* gaseous GeCl3(SMe), name: trichloro(methanethiolato)germane: ωB97M-V//ωB97X-D3(BJ) Cl 3p character of the excess-electron orbital in the relaxed anion 42 %, Ge 4s character of the excess-electron orbital in the relaxed anion 28 %, Ge 4p character of the excess-electron orbital in the relaxed anion 16 %, S 3p character of the excess-electron orbital in the relaxed anion 9 %, root-mean-square radius of the excess electron's orbital at the optimized anion geometry 2.3 Å